Calculated properties

According to PBE0-D3(BJ), gaseous GeCpCl3 has a shortest Ge-C bond in the coordination sphere of the central atom of 1.958 Å, a longest germanium-carbon distance from centre to ligand of 3.584 Å, a shortest Ge-Cl bond in the coordination sphere of the central atom of 2.123 Å, a longest germanium-chlorine distance from centre to ligand of 2.138 Å, an IAO partial charge of the central Ge atom of 1.04 e and a Bader partial charge on the Ge centre of 1.85 e.